Q: What does optB88-vdW//r2SCAN+rVV10 give for the reaction [C4H9S]* + Ru(PhEt)(Et-chd) → [C4H9S]Ru(PhEt)* + Et-chd (Ru(PhEt)(Et-chd) = (1-ethyl-1,4-cyclohexadiene)(ethylbenzene)ruthenium) at a full inhibitor layer of butanethiol (bound by BuSH → C4H9S* + ½ H2; 5.7 per nm²), less one molecule per cell, on clean Ru(0001) (1.57 nm² cell) (remark: not checked against measurements; a structure isn't fully relaxed; from a constrained structure, not a true saddle; its electronic state is in doubt)?
A: The transition-state energy relative to the separated reactants is 4.18 eV and the activation barrier relative to the adsorbed state is 5.24 eV.

Q: What does r2SCAN on r2SCAN+rVV10 geometries give for the reaction Si-O + HF → Si-F + H-O of one molecule with one Si-O bond in amorphous SiO₂ (OH/Si = 1/6, modeled as Si₃₆O₇₅H₆) (at one 1.62 Å bond picked as typical, with the attacked Si bonded to 4 O, and the leaving O to 2 Si at an angle of 142° to the bond) (remark: barely checked against measurements; the glass is a bond-switching model; probably about 0.2 eV too low, to judge by coupled cluster on molecules)?
A: The saddle-point energy (isolated molecule + pristine glass taken as zero) is 0.93 eV and the activation energy relative to the molecule's lowest-energy state next to the bond is 1.41 eV.

Task: estimate the PBE0-D3(BJ) on r2SCAN+rVV10 geometries result for the reaction Si-C + HF → Si-F + H-C of one molecule with one Si-C bond in non-crystalline SiCN hydrogenated to 39 at.% H (cell formula Si₃₆N₂₂C₂₈H₅₄) (at one 1.92 Å bond picked for a low transition state, with the attacked Si bonded to 2 N and 2 C, and the leaving C to 1 H and 3 Si at angles of 93°, 102° and 146° to the bond) (remark: barely checked against measurements; the glass is a bond-switching model; probably about 0.2 eV too low, to judge by coupled cluster on molecules).
Answer: saddle-point energy (isolated molecule + pristine glass taken as zero) 0.33 eV and activation energy relative to the molecule's lowest-energy state next to the bond 0.64 eV

Task: estimate the rev-vdW-DF2//r2SCAN+rVV10 result for the reaction O-[C3H9Si]* + Ti(NMe2)4 → O-Ti(NMe2)3* + [C3H9Si]NMe2 (Ti(NMe2)4 = tetrakis(dimethylamido)titanium) at a full inhibitor layer of (dimethylamino)trimethylsilane (bound by SiMe3(NMe2) + H* → SiC3H9* + C2H7N; 3.4 per nm²) on a-TiO₂ (4.1 OH/nm²) (1.46 nm² cell) (remark: not checked against measurements; an unconfirmed saddle; one patch of a glass that a learned potential made).
Answer: transition-state energy relative to the separated reactants 1.81 eV and activation barrier relative to the adsorbed state 2.39 eV

Q: What does r2SCAN+rVV10 give for the reaction O-H* + Hf(NO3)4 → O-Hf(NO3)3* + HNO3 on a-HfO₂ (6.7 OH/nm²) (1.19 nm² cell) (remark: this method missed its lab check on barriers; one patch of a glass that a learned potential made)?
A: The transition-state energy relative to the separated reactants is -1.57 eV.

Task: estimate the r2SCAN+rVV10 result for the reaction O-H* + Ru(EtCp)2 → O-Ru(EtCp)* + EtCpH (Ru(EtCp)2 = bis(ethylcyclopentadienyl)ruthenium) at a full inhibitor layer of dichlorodimethylsilane (bound by SiMe2Cl2 + H* → SiC2H6Cl* + HCl; 2.8 per nm²), less one molecule per cell, on amorphous SiO2 with 4.1 OH per nm² (1.45 nm² cell) (remark: not checked against measurements; one patch of a glass that a learned potential made; the slab has a lower form).
Answer: transition-state energy relative to the separated reactants 1.63 eV, activation barrier relative to the adsorbed state 2.47 eV, E(adsorbed products) − E(separated reactants) 0.98 eV and net reaction energy with reactants and products at infinite separation 1.87 eV

Task: estimate the HSE06-D3(BJ)//r2SCAN+rVV10 result for the reaction N-H* + MoO2Cl2 → N-MoO2Cl* + HCl at a full inhibitor layer of dichlorodimethylsilane (bound by SiMe2Cl2 + H* → SiC2H6Cl* + HCl; 2.6 per nm²), less one molecule per cell, on amorphous Si3N4 with 4.3 NH2 and 4.3 NH per nm² (1.16 nm² cell) (remark: not checked against measurements; from a constrained structure, not a true saddle; its edge-sharing tetrahedra may be unusually reactive; one patch of a glass that a learned potential made; the products lie above the transition state; the slab has a lower form).
Answer: transition-state energy relative to the separated reactants -0.80 eV

Task: estimate the r2SCAN+rVV10 result for the reaction Si-O + H2O → Si-OH + H-O of one molecule with one Si-O bond in OSG network (SiCOH) of composition Si₂₇C₁₈O₄₅H₅₄ with 1.5 silicon atoms per CH3 group (at one 1.64 Å bond picked for a low product, with the attacked Si bonded to 3 O and 1 C, and the leaving O to 2 Si at an angle of 140° to the bond) (remark: barely checked against measurements; the glass is a bond-switching model; probably about 0.2 eV too low, to judge by coupled cluster on molecules).
Answer: saddle-point energy (isolated molecule + pristine glass taken as zero) 1.28 eV and activation energy relative to the molecule's lowest-energy state next to the bond 1.68 eV

Task: estimate the r2SCAN+rVV10 result for the reaction Ru(dmbd)(CO)3 → Ru(dmbd)(CO)2* + CO* (Ru(dmbd)(CO)3 = tricarbonyl(2,3-dimethylbutadiene)ruthenium) at a full inhibitor layer of acetylacetone (enol) (bound by Hacac → C5H7O2* + ½ H2; 2.7 per nm²) on clean Cu(111) (1.48 nm² cell) (remark: not checked against measurements; the inhibitors move aside, over an unknown barrier).
Answer: transition-state energy relative to the separated reactants 0.21 eV, activation barrier relative to the adsorbed state 0.81 eV and E(adsorbed products) − E(separated reactants) 0.11 eV

Q: What does RPBE//r2SCAN+rVV10 give for the reaction MoO2(acac)2 → MoO(acac)2* + O* (MoO2(acac)2 = bis(acetylacetonato)dioxomolybdenum) on clean W(110) (1.48 nm² cell) (remark: r2SCAN+rVV10 missed its lab check on barriers; a higher saddle may lie on the way; other bonds change too; the saddle may be that of another motion)?
A: The transition-state energy relative to the separated reactants is -2.16 eV and the highest barrier measured from an on-path minimum is 0.10 eV.

Q: What does HSE06-D3(BJ)//r2SCAN+rVV10 give for the reaction HfCpCl3 → Hf(C5H5)Cl2* + Cl* (with one of the surface's OH pulled off it and onto the Hf in the product's settled form; HfCpCl3 = trichloro(cyclopentadienyl)hafnium) on a-Al₂O₃ (7.2 OH/nm²) (1.11 nm² cell) (remark: r2SCAN+rVV10 missed its lab check on barriers; one patch of a glass that a learned potential made; other bonds change too; the saddle may be that of another motion; the slab has a lower form)?
A: The transition-state energy relative to the separated reactants is -1.11 eV.

Q: What does rev-vdW-DF2 on r2SCAN+rVV10 geometries give for the reaction Si-CH3 + HF → Si-F + CH4 of one molecule with one Si-CH3 bond in hydrogenated amorphous silicon carbide (SiC:H) with 42% H (modelled as Si40C44H60) (mean over 3 typical bonds) (remark: barely checked against measurements; the glass is a bond-switching model; probably about 0.2 eV too low, to judge by coupled cluster on molecules)?
A: The saddle-point energy (isolated molecule + pristine glass taken as zero) is 1.55 eV and the activation energy relative to the molecule's lowest-energy state next to the bond is 1.53 eV.

Task: estimate the optB88-vdW//r2SCAN+rVV10 result for the reaction MoO2Cl2 → MoO2Cl2* (between the inhibitors) at a full inhibitor layer of butylamine (bound by BuNH2 → C4H10N* + ½ H2; 5.6 per nm²) on bare TiN(100) (1.78 nm² cell) (remark: not checked against measurements; the top may be a constrained point on the way into the layer).
Answer: transition-state energy relative to the separated reactants -0.14 eV and activation barrier relative to the adsorbed state 0.57 eV

Q: What does r2SCAN+rVV10 give for the reaction MoOCl4 → MoOCl3* + Cl* at a full inhibitor layer of aniline (bound by aniline → C6H6N* + ½ H2; 2.6 per nm²), less one molecule per cell, on clean Mo(110) (1.54 nm² cell) (remark: not checked against measurements)?
A: The transition-state energy relative to the separated reactants is -5.98 eV, the activation barrier relative to the adsorbed state is 0.18 eV and the E(adsorbed products) − E(separated reactants) is -6.47 eV.

Q: What does rev-vdW-DF2 on r2SCAN+rVV10 geometries give for the reaction Si-O + H2O → Si-OH + H-O of one molecule with one Si-O bond in organosilicate glass (SiCOH) with CH2 as a quarter of its bridges (modelled as Si32C16O48H32) (mean over 3 typical bonds) (remark: barely checked against measurements; the glass is a bond-switching model; probably about 0.2 eV too low, to judge by coupled cluster on molecules)?
A: The saddle-point energy (isolated molecule + pristine glass taken as zero) is 1.36 eV and the activation energy relative to the molecule's lowest-energy state next to the bond is 1.84 eV.

Q: What does PBE0-D3(BJ) on r2SCAN+rVV10 geometries give for the reaction Al-O + H2O → Al-OH + H-O of one molecule with one Al-O bond in amorphous MgAl2O4 (at one 1.91 Å bond picked as typical, with the attacked Al bonded to 6 O, and the leaving O to 3 Al and 1 Mg at angles of 91°, 95° and 166° to the bond) (remark: barely checked against measurements; a learned potential made the glass; other bonds change too; probably about 0.2 eV too low, to judge by coupled cluster on molecules; the search is unsure in glasses with a metal)?
A: The saddle-point energy (isolated molecule + pristine glass taken as zero) is 2.04 eV.